{"formula": "CoNiBr4", "sg": "P2/m", "case": "sheet, 1 layer", "xc": "rev-vdW-DF2", "largest spin moment on one atom [μB]": 2.415}